Simulation summary

At the PBE level, Sc_Zr (site 2 of 2) in ordered Hf0.25Zr0.75O2 in Pmm2 (1 out of 6) (remark: doubtful) shows a total magnetic moment per cell of 0.323 Bohr magnetons and a largest local magnetic moment (spin contribution) of 0.026 Bohr magnetons.
According to PBEsol, a (10-10)-oriented Hf2TiC3 surface in P-3m1 (thickness t = 11.1 Å) has a surface energy per unit area of 4.15 J m-2.
At the PBEsol level, the (110) surface of chalcopyrite CuGaSe2 in I-42d (5.9 Å film) shows a surface energy per unit area of 0.40 J m-2.
At the MACE-MPA-0 (machine-learned potential) level, ordered TiSe0.5STe0.5 in P3m1 (remark: doubtful: it includes the strain energy of another functional's geometry) shows a heat of formation of -0.99 eV/atom.